DFT-PBEsol gives the neutral V_O defect (4-fold site) in LuNbO4 (space group P2/c) (cell size N_atoms = 24) a calculated widest band gap in the vicinity of the Fermi level of 2.121 eV and a calculated HOMO-LUMO energy gap ΔEHL of 0.886 eV.
DFT (r2SCAN) predicts that the neutral Pb_Mg defect in MgPbO2 (space group P4/nmm) (cell size N_atoms = 32) has a calculated widest band gap in the vicinity of the Fermi level of 2.171 eV and a calculated HOMO-LUMO energy gap ΔEHL of 2.171 eV.
r2SCANh+D4 predicts that aktashite (Cu6Hg3As4S12) has a calculated widest band gap in the vicinity of the Fermi level of 1.224 eV and a calculated HOMO-LUMO energy gap ΔEHL of 1.224 eV.
r2SCAN+rVV10 gives the neutral S_i defect in ordered Hf0.5Zr0.5S2 (space group P-3m1) (cell size N_atoms = 36) a calculated widest band gap in the vicinity of the Fermi level of 0.572 eV and a calculated HOMO-LUMO energy gap ΔEHL of 0.572 eV.
PBEsol0 gives the Bi_Se defect (site 2 of 2) in ordered AlTe0.25Se0.5S0.25 (space group P3m1) (1/8 substitution) (remark: doubtful) a calculated widest band gap in the vicinity of the Fermi level of 1.135 eV, a total magnetization of the cell of 0.000 μB and a largest local spin magnetic moment μ_spin of 0.000 μB.
HSE06@PBE gives Zn4HfSiO8 (space group I-4) a calculated widest band gap in the vicinity of the Fermi level of 4.285 eV and a calculated HOMO-LUMO energy gap ΔEHL of 4.285 eV.
DFT-PBE predicts that HfO2 (space group P21212) has a calculated widest band gap in the vicinity of the Fermi level of 3.854 eV and a calculated HOMO-LUMO energy gap ΔEHL of 3.854 eV. Measurements on HfO2 (monoclinic, P21/c) find a band gap of 5.7 eV.
DFT-PBEsol gives the N_O defect (3-fold site) in ordered Na0.5Li0.5NbO3 (space group R3) (x_N = 8.33%) a calculated widest band gap in the vicinity of the Fermi level of 1.698 eV and a calculated HOMO-LUMO energy gap ΔEHL of 0.000 eV.
DFT-PBE gives a neutral O vacancy (site 6 of 6) in TaNbO5 (space group P2/m) (28-atom cell) (remark: doubtful: the moment doesn't fit the electron count, so bands are partly filled on this k-mesh) a calculated widest band gap in the vicinity of the Fermi level of 2.617 eV and a calculated HOMO-LUMO energy gap ΔEHL of 0.000 eV.
PW91 gives the As_Se defect in a sheet of SnSSe (x_As = 8.33%) a calculated widest band gap in the vicinity of the Fermi level of 0.649 eV and a calculated HOMO-LUMO energy gap ΔEHL of 0.000 eV.
PBE+D3(BJ) gives a neutral Sb vacancy (next to 6 Te) in Sb6STe8 (space group P-1) (30-atom cell) a calculated widest band gap in the vicinity of the Fermi level of 0.272 eV and a calculated HOMO-LUMO energy gap ΔEHL of 0.000 eV.
DFT (r2SCAN) predicts that ZrSiC2 (space group R3m) has a calculated widest band gap in the vicinity of the Fermi level of 1.393 eV and a calculated HOMO-LUMO energy gap ΔEHL of 1.393 eV.